Q: What does ωB97X-D3(BJ) give for gaseous TeO2Cl2⁺ (doublet, cation of: dichlorodioxotellurium)?
A: The highest Hirshfeld spin population among the oxygen atoms is 0.93 and the Hirshfeld spin density on each chlorine atom is 0.00.

Q: What does ωB97X-D3(BJ) give for gaseous ReO3Cl⁺ (doublet, cation of: chlorotrioxorhenium)?
A: The highest Hirshfeld spin population among the oxygen atoms is 0.89 and the spin population (Hirshfeld) of the chlorine atom is -0.02.